Simulation summary

| compound | space group | system | method | remark | result |
|---|---|---|---|---|---|
| Hf₃ScN₄ | Pm3̄m, #221 | - | PET-MAD-S 1.6 (machine-learned potential) | - | highest zone-centre vibration of the computed cell 497.7 cm⁻¹; energy of mixing from HfN and ScN in the Fm-3m structure -46.64 meV/atom |
| B₂PN | - | isolated sheet | DFT-PBEsol | - | highest zone-centre vibration of the computed cell 1246 cm⁻¹ |
| In3Ga2N2As3 | Cm | - | DFT-PBE | - | highest zone-centre vibration of the computed cell 545.8 cm⁻¹ |
| HfTi₂ZrO₈ | P422, #89 | - | DFT-PBEsol | - | highest zone-centre vibration of the computed cell 745.2 cm⁻¹ |
| Rb₂HfF₆ | P3̄m1, #164 | - | DFT-PBE | - | highest zone-centre vibration of the computed cell 570.0 cm⁻¹ |
| AlB₃P₄ | P4̄3m, #215 | - | PBEsol+D3 | - | highest zone-centre vibration of the computed cell 717.5 cm⁻¹; energy of mixing from BP and AlP in the F-43m structure 247.0 meV/atom |
| TiSiCO₆ | P2, #3 | - | MACE-MPA-0 (machine-learned potential) | - | highest zone-centre vibration of the computed cell 1106 cm⁻¹ |
| HfTi₃S₇O | Amm2, #38 | - | SevenNet-l3i5 (machine-learned potential) | - | highest zone-centre vibration of the computed cell 466.3 cm⁻¹ |
| cubic BaTiO3 | Pm-3m | - | DFT-PBEsol | - | highest zone-centre vibration of the computed cell 748.6 cm⁻¹ |
| In₂PN | P4̄m2, #115 | - | PBE+D4 | - | highest zone-centre vibration of the computed cell 453.8 cm⁻¹ |
| Cs4BiNbBr3Cl9 | Cm | - | MACE-MPA-0 (machine-learned potential) | doubtful: it relaxed to a cell whose proportions differ from the given one's by over 8% | highest zone-centre vibration of the computed cell 335.4 cm⁻¹; energy of mixing from Cs4BiNbBr12 and Cs4BiNbCl12 in the R-3m structure 1.948 meV/atom |
| Hf₄PtS₈Te₂ | - | isolated sheet | DFT-PBE | - | highest zone-centre vibration of the computed cell 331.7 cm⁻¹ |
| InAlN₂ | Pmc2₁, #26 | - | SevenNet-0 (machine-learned potential) | - | highest zone-centre vibration of the computed cell 696.7 cm⁻¹ |
| Na₂HfWO₆ | R3̄, #148 | - | PET-OMat-S (machine-learned potential) | - | highest zone-centre vibration of the computed cell 900.5 cm⁻¹ |
| HfTi₃O₈ | Immm, #71 | - | DFT-PBEsol | - | highest zone-centre vibration of the computed cell 801.5 cm⁻¹ |
| MgCd₃O₄ | P4̄3m, #215 | - | DFT-PBEsol | - | highest zone-centre vibration of the computed cell 492.1 cm⁻¹; energy of mixing from CdO and MgO in the F-43m structure 0.190 meV/atom |
| LiAg₃Be₄P₄ | I4mm, #107 | - | PET-OMat-S (machine-learned potential) | - | highest zone-centre vibration of the computed cell 564.8 cm⁻¹ |
| InGaAl₂N₄ | Pm, #6 | - | DFT-PBE | - | highest zone-centre vibration of the computed cell 742.0 cm⁻¹; energy of mixing from InAlN2 and GaAlN2 in the Pmn21 structure 20.52 meV/atom |
| W₃TeS₅ | - | isolated sheet | Stillinger-Weber (force field) | - | highest zone-centre vibration of the computed cell 483.3 cm⁻¹ |
| rock-salt MgS | Fm3̄m, #225 | - | PET-OMat-S (machine-learned potential) | - | highest zone-centre vibration of the computed cell 294.9 cm⁻¹ |
| rock-salt RbF | Fm3̄m, #225 | - | SevenNet-l3i5 (machine-learned potential) | - | highest zone-centre vibration of the computed cell 165.6 cm⁻¹ |
| NaBaBi | P6̄2m, #189 | - | DFT-PBEsol | - | highest zone-centre vibration of the computed cell 170.9 cm⁻¹ |
| Al₃GaP₂As₂ | R3m, #160 | - | DFT-PBE | - | highest zone-centre vibration of the computed cell 437.8 cm⁻¹ |
| ZnGeHf2O6 | R3 | - | MACE-MPA-0 (machine-learned potential) | - | highest zone-centre vibration of the computed cell 759.2 cm⁻¹ |